DFT results

Rb2KAu3Bi2 (space group R-3m) (at 2 GPa) was studied in DFT-PBEsol, where its change in volume equals -7.928 %.
Within WC, InLaAg2 (space group Fm-3m) is found to have a formation energy of -0.36 eV per atom.
Within DFT-PBEsol, CaAlF$_6$ (space group Fm$\bar{3}$m, no. 225) (-0.75% uniaxial strain along [111]) is found to have a computed band gap of 0.00 eV.
ordered Hf$_{0.5}$Zr$_{0.5}$S$_{1.5}$Se$_{0.5}$ (space group Pm, no. 6) (+2% uniaxial strain along [001]) was studied in rVV10, where its lowest optical phonon at the zone centre (negative if imaginary) equals 56.02 cm⁻¹.
Within DFT-r2SCAN, FrCsAt$_2$ (space group P4/mmm, no. 123) (+1.6% biaxial strain in the (001) plane) is found to have a computed smallest direct gap of 3.208 eV.
Within TPSSh, Mg$_4$Cd$_2$TeSe$_5$ (space group P1, no. 1) (-2% uniaxial strain along [001]) is found to have a computed band gap of 2.56 eV.
BaCu$_2$SiSe$_2$Te$_2$ (space group C2, no. 5) was studied in PET-OMat-S (machine-learned potential), where its shear modulus (Hill average) equals 13.82 GPa, its Young's modulus (Hill average) equals 35.93 GPa, its Poisson's ratio (Hill average) equals 0.300, its longitudinal speed of sound in a polycrystal equals 3.045 km/s, its transverse speed of sound in a polycrystal equals 1.627 km/s and its elastic Debye temperature equals 178.1 K.
Within SG4, ordered Ta$_{0.75}$Nb$_{0.25}$CoGe (space group P$\bar{4}$3m, no. 215) (+1% uniaxial strain along [110]) is found to have an energy relative to the unstrained cell of 1.257 meV/atom and a uniaxial stress, positive in tension of 2.792 GPa.
ordered CsLiTe$_{0.75}$S$_{0.25}$ (space group I4mm, no. 107) was studied in DFT-PBEsol (remark: without LO-TO splitting), where its highest zone-center phonon frequency equals 339 cm⁻¹.
Y$_2$ZnSnN$_4$ (space group Pm, no. 6) was studied in WC (remark: doubtful: it includes the strain energy of another functional's geometry), where its formation energy equals -0.76 eV per atom.
Within DFT-PBEsol, ordered Mg$_{0.6}$Zn$_{0.4}$O (space group Immm, no. 71) is found to have a formation energy of -2.25 eV per atom.
Cu$_2$CdTiS$_2$Se$_2$ (space group Fmm2, no. 42) (on the lattice of Cu2ZnTiS2Se2) was studied in DFT-PBEsol, where its computed band gap equals 0.56 eV.
Ni$_2$CuIn (space group I4/mmm, no. 139) was studied in N12, where its resistivity times mean free path, ρλ (in the basal plane) equals 12.94 10⁻¹⁶ Ω m² and its resistivity times mean free path, ρλ (along c) equals 6.710 10⁻¹⁶ Ω m².
ZrWAlC (space group P-3m1) was studied in r²SCAN+D3(BJ)-ATM, where its volume equals 15.0 Å³ per atom.
Within DFT-HSE06, ordered Sr$_{0.5}$Ca$_{0.5}$W$_{0.5}$Mo$_{0.5}$O$_4$ (space group I$\bar{4}$, no. 82) is found to have a computed band gap of 5.40 eV.
ordered Sc$_{0.25}$Al$_{0.75}$N (space group R3m, no. 160) (-0.75% biaxial strain in the (0001) plane) was studied in DFT-r2SCAN, where its volume equals 11.3 Å³ per atom.
Within DFT-r2SCAN, B2 iron monosilicide (+2% biaxial strain in the (110) plane) is found to have a lowest optical phonon at the zone centre (negative if imaginary) of 275.8 cm⁻¹.
Within DFT-r2SCAN, Ti$_2$Ge$_5$C$_7$ (space group R3m, no. 160) (-2.4% biaxial strain in the (0001) plane) is found to have a strain normal to the (0001) plane of 1.048 %.
IrPt$_2$Ag (space group Pmmm, no. 47) was studied in optB88-vdW, where its density of states within about 0.2 eV of the Fermi level equals 1.292 states/eV per atom and its mean Fermi velocity equals 2.571 10⁵ m/s.
AgGa$_2$Ge (space group P4/mmm, no. 123) was studied in DFT-r2SCAN (remark: doubtful: it relaxed to a cell whose proportions differ from the given one's by over 8%), where its bulk modulus equals 74 GPa.
Within DFT-r2SCAN, Sb$_2$Se$_3$ (antimony(III) selenide) (space group R$\bar{3}$c, no. 167) is found to have a computed smallest direct gap of 0.741 eV. As measured, Sb2Se3 (phase not stated) has a smallest direct gap of 1.17 eV (polycrystal, stoichiometric).
TiCr$_5$ (space group C2/m, no. 12) (-2.4% biaxial strain in the (010) plane) was studied in HSEsol, where its lowest optical phonon at the zone centre (negative if imaginary) equals 224.9 cm⁻¹.
InTaF6 (space group R-3m) was studied in TASK (remark: doubtful), where its mean electron effective mass equals 5.35 electron masses.
Within LAK, ScIn3AlN5 (space group R3m) is found to have a computed band gap of 1.16 eV.